First-principles data

InAl3PAs3 (Pmm2), -1% uniaxial strain along [010]
functional: r²SCAN
volume: 23.4 Å³ per atom

In2Mg2Se5 (P-3m1, no. 164)
functional: LDA
mean electron mass: 0.08 electron masses

CHfZr (Pmn2_1, no. 31), fixed HfTiC cell
functional: GGA-PBEsol
density of states within about 0.2 eV of the Fermi level: 0.627 states/eV per atom
resistivity times mean free path, ρλ (mean over directions): 10.86 10⁻¹⁶ Ω m²

Sc4Se5S (Fdd2)
functional: r²SCAN
volume: 23.7 Å³ per atom

La3SSe2Te3Tl3 (Cm, no. 8)
functional: GGA-PBEsol
energy of formation: -1.26 eV per atom

trigonal selenium, +0.8% biaxial strain parallel to (11-20)
functional: r2SCAN+D3(BJ)
energy relative to the unstrained cell: 0.580 meV/atom
mean in-plane stress, positive in tension: 0.445 GPa

NbW2Mo5 (I4/mmm)
functional: PET-OMAD-S (machine-learned potential)
shear modulus (Hill average): 95.46 GPa
Young's modulus (Hill average): 254.7 GPa
elastic constant C11: 419.1 GPa
elastic constant C12: 174.2 GPa
elastic constant C13: 174.6 GPa
elastic constant C33: 420.4 GPa

CuMg2Pt (Fm-3m, no. 225)
functional: WC
volume: 15.3 Å³ per atom

MoVW2 (Fm-3m, no. 225)
functional: MACE-MPA-0 (machine-learned potential)
lowest optical phonon at the zone centre (negative if imaginary): 170.1 cm⁻¹

GeSn7 (I-42m, no. 121)
functional: GGA-PBEsol
volume: 25.9 Å³ per atom

GePbSi (C2/m, no. 12)
functional: r2SCAN+rVV10
density of states within about 0.2 eV of the Fermi level: 0.091 states/eV per atom

MnTl12 (Im-3, no. 204)
functional: GGA-PBEsol
net moment: 0.30 μB per atom